Calculated properties

Q: What does hybrid DFT (HSE06) give for a pair made of Ga substituting for Al and Ga substituting for Al (Ga<sub>Al</sub>–Ga<sub>Al</sub>) in α-alumina (space group R-3c) (charge -1, spin 1/2, about C1 symmetry, nucleus: Ga with 4 O at 1.98 to 2.27 Å, part of the defect and with the most spin) (remark: this charge is never the stable one; the isotropic part lacks core polarization)?
A: The isotropic ⁶⁹Ga hyperfine coupling a is 9021 MHz and the axial ⁶⁹Ga hyperfine coupling b (A∥ = a + 2b) is 3.76 MHz.

Task: estimate the LDA + Landauer transport result for Co on the Si site at the (011) twin boundary in MnP-type NiSi (1.51 solute atoms per nm²) (remark: the same calculation in r2SCAN missed its lab check on pure metals' clean boundaries; the solute hardly binds there; the solute's site lies off the boundary plane; what a magnetic solute adds depends strongly on the functional; may not be converged).
Answer: specific resistance of one spin channel alone (spin up) 4.68 fΩ m² and specific resistance of one spin channel alone (spin down) 4.45 fΩ m²

Task: estimate the HISS result for sulfur on the oxygen site near the a-HfO<sub>2</sub>/1L-MoS<sub>2</sub> interface (1.2 Å into the amorphous HfO2 from interface 1, at a site bonded to 3 Hf) (remark: one site in one model; a metastable level in HSE06; includes a wider rearrangement of the stack; the same calculation in HSE06 missed its lab check).
Answer: transition level above valence band of monolayer MoS2 (+2/+1) 1.73 eV, transition level above valence band of monolayer MoS2 (+2/0) 1.24 eV and transition level above valence band of monolayer MoS2 (+1/0) 0.74 eV

Q: What does optB88-vdW on rev-vdW-DF2 geometries give for an ordered monolayer of the alkyne C20H38 (R-C≡CH → RCC* + ½ H2, R = octadecyl) on clean Ta(110) (5.21 molecules per nm², 2 per cell) (remark: this kind of calculation missed its lab check; such changes were mostly too negative; noisy by about 0.05 eV)?
A: The change in work function on coating is -0.89 eV.

Q: What does RPBE//rev-vdW-DF2 give for cyclohexa-1,3-diene on Rh(111) bearing 7.9 preadsorbed CO per square nanometre (1.01 nm² cell, chd: 1,3-cyclohexadiene) (remark: the same calculation in rev-vdW-DF2 missed its lab check on clean surfaces)?
A: The adsorption energy (negative if bound) is 0.95 eV and the change in adsorption energy from the clean surface (positive if weaker) is 1.65 eV.

Task: estimate the HSE06 (partly with r2SCAN force constants) + T-matrix and Boltzmann transport result for Ti substituting for C (Ti<sub>C</sub>) in 4H-silicon carbide (4H polytype, hexagonal (h) C site, charge +1, 1 unpaired electron, Ti relaxed off the site, like an interstitial beside a vacancy, no free-carrier scattering, 1e20 defects/cm³, averaged over directions) (remark: the same calculation in r2SCAN missed its lab check on dopants that give free carriers; the defect's scattering is probably a little low; leaves out scattering by the defect's spin or reorientation; from a small supercell, whose images affect the defect strongly).
Answer: lattice thermal conductivity at 300 K (with only the defect's force-constant change) 194 W/(m K)

Task: estimate the PBE0-D3(BJ)/SMD//B3LYP-D4 result for aqueous HF etching of the Hf–O bond of Hf(OH)<sub>3</sub>-OY(OH)<sub>2</sub>(H<sub>2</sub>O) (cluster model of doped/mixed HfO<sub>2</sub>) (3 further explicit waters, etchant at 1 mol/L, a path on which the metal first binds the new group) (remark: this method missed its lab check; a structure keeps a stray imaginary mode; the metal has fewer neighbors than in many solids, so may react far more easily than its film; the metal may hold too few waters; ωB97M-V's barriers on metals are below measured ones; forms with a further bridge, which can be much lower, were left out).
Answer: Gibbs energy barrier at 25 °C (largest rise from the reactants or any minimum reached first) 49.0 kJ/mol and log10 of the Eyring rate per bond in s⁻¹ (25 °C, 1 mol/L of etchant) 4.2

Task: estimate the rev-vdW-DF2 result for SiHCl<sub>3</sub>(a) → SiCl<sub>3</sub>(a) + H(a) on Si-terminated Mo<sub>3</sub>Si(110) predosed to a coverage of 14.8 F atoms/nm² (1.35 nm² cell) (remark: not checked against measurements; the surface itself rearranges; the layer rearranges into a lower form than its reference; the layer rearranges into a higher form than its reference, and a lower one may exist; the layer has a lower arrangement that the search missed; may include a further rebuilding of the surface).
Answer: reaction energy (each species adsorbed separately) -0.02 eV

Q: What does optB88-vdW//rev-vdW-DF2 give for CH<sub>2</sub>N* dissociation into HCN* + H* on ScSi(010) (Sc/Si termination, c < a < b setting) (remark: not checked against measurements)?
A: The reaction energy (each species adsorbed separately) is 0.11 eV.

Task: estimate the optB86b-vdW on r2SCAN geometries result for Si substituting for Ta (Si<sub>Ta</sub>) in tetragonal TaTiN<sub>2</sub> (space group I4<sub>1</sub>/amd) (an ordered alloy) (remark: not checked against measurements).
Answer: solution energy (against bulk Si and bulk Ta) 2.15 eV

Task: estimate the DFT (r2SCAN) result for an O atom (bonded to 3 In; 3.88 Å from the defect) at interstitial H (charge -1; as a hydroxyl; nearest metals In at 2.6 Å, In at 2.6 Å, In at 2.7 Å, In at 2.8 Å and In at 3.1 Å) in amorphous phase of In-Ga-Zn-O with 10:1:1 cation stoichiometry (remark: such values missed their lab check; a learned potential made the glass; it may ionize in a larger cell; metals trap two of the electrons, and in HSE06 such forms are almost never as stable as charge +1).
Answer: quadrupole coupling C_Q of ¹⁷O 4.71 MHz and field-gradient asymmetry η 0.15

Q: What does RPBE//r2SCAN+rVV10 give for the ligand transfer F* + SiCl4 → Cl* + SiFCl3, which hands Cl to a top Al atom (originally bonded to 5 F; already with 1 Cl in place of as many F) on (01-12) surface of α-AlF<sub>3</sub> at its pentacoordinate site (1.92 nm² cell) (remark: not checked against measurements; other bonds change too; the ligand ends on another atom)?
A: The reaction energy (from the separated reactants to the separated products) is -0.04 eV and the desorption energy of the gaseous product is -1.43 eV.